First-principles data

When Sn2P2Se6 [#14] (temperature: 600, bands: hse06, carriers: electrons, doping: 19) is calculated with strained cells' levels (r2SCAN, without spin-orbit coupling), the deformation potential Ξ of the conduction band is 0.8 eV.

We ran strained cells' levels (r2SCAN, without spin-orbit coupling) on Cd2Ge2AsP3 [#5] and found that its deformation potential Ξ of the conduction band is 7.6 eV.

We ran strained cells' levels (r2SCAN, without spin-orbit coupling) on BeHg2Te3 [#36] and found that its deformation potential Ξ of the conduction band is 6.1 eV.

When AlInCu2Se2S2 [#1] is calculated with strained cells' levels (r2SCAN, without spin-orbit coupling), the deformation potential Ξ of the conduction band is 5.4 eV.

We ran strained cells' levels (r2SCAN, without spin-orbit coupling) on CdMgO2 [#166] and found that its deformation potential Ξ of the conduction band is 4.1 eV.

We ran strained cells' levels (r2SCAN, without spin-orbit coupling) on shirokshinite (Mg2NaKSi4O10F2) and found that its deformation potential Ξ of the conduction band is 5.2 eV.

When Al2Cu2TeSe3 [#5] is calculated with strained cells' levels (r2SCAN, without spin-orbit coupling), the deformation potential Ξ of the conduction band is 4.7 eV.

When AlZnSbTe [#160] is calculated with strained cells' levels (r2SCAN, without spin-orbit coupling), the deformation potential Ξ of the conduction band is 4.4 eV.

When CdMg2O3 [#164] is calculated with strained cells' levels (r2SCAN, without spin-orbit coupling), the deformation potential Ξ of the conduction band is 4.1 eV.

We ran strained cells' levels (r2SCAN, without spin-orbit coupling) on Ga4GeSb2Se [#121] and found that its deformation potential Ξ of the conduction band is 5.3 eV.

When Zn2Cd2SeS3 [#5] is calculated with strained cells' levels (r2SCAN, without spin-orbit coupling), the deformation potential Ξ of the conduction band is 5.1 eV.

We ran strained cells' levels (r2SCAN, without spin-orbit coupling) on Be4Te3Se [#115] and found that its deformation potential Ξ of the conduction band is 1.9 eV.

We ran strained cells' levels (r2SCAN, without spin-orbit coupling) on Zn5Te4S [#44] and found that its deformation potential Ξ of the conduction band is 5.4 eV.

We ran strained cells' levels (r2SCAN, without spin-orbit coupling) on Cu2CdSiTe2S2 [Fmm2] and found that its deformation potential Ξ of the conduction band is 3.7 eV.

When Na2SiSe3 [Cmc21] is calculated with strained cells' levels (r2SCAN, without spin-orbit coupling), the deformation potential Ξ of the conduction band is 0.8 eV.

We ran strained cells' levels (r2SCAN, without spin-orbit coupling) on Al3GaAs4 [#215] and found that its deformation potential Ξ of the conduction band is 2.8 eV.

When MgCu2GeTe4 [#121] is calculated with strained cells' levels (r2SCAN, without spin-orbit coupling), the deformation potential Ξ of the conduction band is 3.3 eV.

When GaAg2BS4 [#82] is calculated with strained cells' levels (r2SCAN, without spin-orbit coupling), the deformation potential Ξ of the conduction band is 6.8 eV.

We ran strained cells' levels (r2SCAN, without spin-orbit coupling) on BeZn3S4 [#121] (temperature: 600, bands: hse06, carriers: electrons, doping: 19) and found that its deformation potential Ξ of the conduction band is 6.8 eV.

When Hg3Tl2Te4 [#15] is calculated with strained cells' levels (r2SCAN, without spin-orbit coupling), the deformation potential Ξ of the conduction band is 1.1 eV.

We ran strained cells' levels (r2SCAN, without spin-orbit coupling) on Ag2MgGeS4 [I-4] and found that its deformation potential Ξ of the conduction band is 4.4 eV.

When CuPt-ordered AlGaAs2 is calculated with strained cells' levels (r2SCAN, without spin-orbit coupling), the deformation potential Ξ of the conduction band is 6.1 eV.

We ran strained cells' levels (r2SCAN, without spin-orbit coupling) on BaIn2As2 [P2/m] and found that its deformation potential Ξ of the conduction band is 3.2 eV.

We ran strained cells' levels (r2SCAN, without spin-orbit coupling) on CdLi2O2 [#164] and found that its deformation potential Ξ of the conduction band is 3.2 eV.